Calculated properties

| Formula | Functional | Remark | Schottky barrier height for electrons [eV] | Schottky barrier height for holes [eV] |
|---|---|---|---|---|
| CdTe(001) contacted by Pd2Si | r²SCAN with HSE06 band edges | this method failed a lab check: a barrier's change between two contacts on one III–V crystal; this method failed a lab check: a barrier's change between two nitrides or other such compounds on Si or Ge | 0.552 | 0.691 |
| ZrC(100) (Fm-3m) deposited on CaCN2(01-12) (R-3m) | r²SCAN+rVV10 with HSE06 band edges | this method failed a lab check: a barrier's change between two metals on one substrate | 2.66 | 2.19 |
| monolayer GaS on Zn(0001) | r²SCAN+rVV10 with HSE06 band edges | this method failed a lab check: a barrier's change between two contacts, against spectra | 0.653 | 2.62 |
| Im-3m Ta(110) on R-3m YOF(0001) | r²SCAN+rVV10 with HSE06 band edges | this method failed a lab check: a barrier's change between two metals on one substrate | 2.38 | 4.28 |
| TiAl3(101) (I4/mmm) deposited on SnO2(100) (P42/mnm), fit 2 | r²SCAN+rVV10 with HSE06 band edges | this method failed a lab check: a barrier's change between two metals on one substrate | -0.387 | 3.24 |
| Rh(111) (Fm-3m) deposited on CaMg2Sb2(0001) (P-3m1) | r²SCAN+rVV10 with HSE06 band edges | this method failed a lab check: a barrier's change between two metals on one substrate | 0.330 | 0.844 |
| Nb(100) (Im-3m) deposited on MgTa2O6(100) (P42/mnm) | r²SCAN+rVV10 with HSE06 band edges | this method failed a lab check: a barrier's change between two metals on one substrate | 0.648 | 3.80 |
| PtCoO2(01-12) (R-3m) deposited on MoO3(100) (Pnma) | r²SCAN+rVV10 with HSE06 band edges | this method failed a lab check: a barrier's change between two metals on one substrate | 0.257 | 2.95 |
| V3Sb(100) (Pm-3n) deposited on GeS(100) (Pnma), fit 2 | r²SCAN+rVV10 with HSE06 band edges | this method failed a lab check: a barrier's change between two metals on one substrate | 0.977 | 0.711 |
| Ti(0001) (P63/mmc) deposited on Ba3MgNb2O9(0001) (P-3m1) | r²SCAN+rVV10 with HSE06 band edges | this method failed a lab check: a barrier's change between two metals on one substrate | 0.283 | 3.98 |
| P-6m2 NbN(10-10) on Pnma Ca2Si(100) | r²SCAN+rVV10 with HSE06 band edges | this method failed a lab check: a barrier's change between two metals on one substrate | 0.805 | -0.129 |
| Pt(100) (Fm-3m) deposited on CaCN2(01-12) (R-3m) | r²SCAN+rVV10 with HSE06 band edges | this method failed a lab check: a barrier's change between two metals on one substrate | 2.93 | 1.92 |
| Al(100) (Fm-3m) deposited on InVO4(011) (Cmcm) | r²SCAN+rVV10 with HSE06 band edges | this method failed a lab check: a barrier's change between two metals on one substrate | 0.690 | 3.96 |
| TaAs2(100) (C2/m) deposited on Si3N4(10-10) (P31c) | r²SCAN+rVV10 with HSE06 band edges | this method failed a lab check: a barrier's change between two metals on one substrate | 4.13 | 2.01 |
| YZn(100) (Pm-3m) deposited on LiCoO2(10-14) (R-3m) | r²SCAN+rVV10 with HSE06 band edges | this method failed a lab check: a barrier's change between two metals on one substrate | 1.43 | 2.82 |
| Pnma SrRuO3(010) on P41212 MgAs4(101) | r²SCAN+rVV10 with HSE06 band edges | this method failed a lab check: a barrier's change between two metals on one substrate | 0.909 | 0.493 |